PBEsol gives Nb2MoRu4Rh (P4/mmm) a bulk modulus B0 of 282 GPa.

HSE06 predicts that KCs2P (Fm-3m) has an electron band mass of 0.20 mₑ.

r2SCAN+D3(BJ) predicts that Bi₃Sb₃WO₁₂ (R3) has a static dielectric constant of 29.6.

r2SCAN predicts that Ba₂SrO₃ (Cmcm) (at 6 GPa) has an average volume per atom of 18.1 A^3/atom.

HSE06 gives Ti3Mo2Si2C7 (R3m) (-0.75% biaxial strain in the (0001) plane) a strain-induced change in total energy of 1.662 meV/atom and an avg. in-plane stress (+ = tension) of -3.007 GPa.

rSCAN predicts that ordered Cs₀.₅K₀.₅NaTe (P4mm) (remark: doubtful: it includes the strain energy of another functional's geometry) has a formation energy from the elements of -1.17 eV/atom.

r2SCAN predicts that Ca2H2BrI (P4mm) (on the lattice of Sr2H2BrI) has a lowest zone-centre optic mode frequency (negative when imaginary) of 52.13 cm⁻¹, a mean high-frequency relative permittivity of 3.769, a directionally averaged long-wavelength refractive index of 1.941 and an extraordinary minus ordinary refractive index of -0.050.

LDA predicts that CsAuC₂ (P4/mmm) has a theoretical electronic band gap of 1.53 eV.